| compound | space group | method | shear modulus [GPa] | Young's modulus [GPa] | Poisson ratio | density [g/cm³] | hydrostatic bulk modulus [GPa] | universal anisotropy index |
|---|---|---|---|---|---|---|---|---|
| orthorhombic Ca₃Zn₄ | Immm | r2SCAN | 13.5 | 36.0 | 0.34 | 3.73 | 34.5 | 2.4 |
| orthorhombic CrMnB | Fddd | r2SCAN | 188 | 435 | 0.16 | 6.98 | 212 | 0.02 |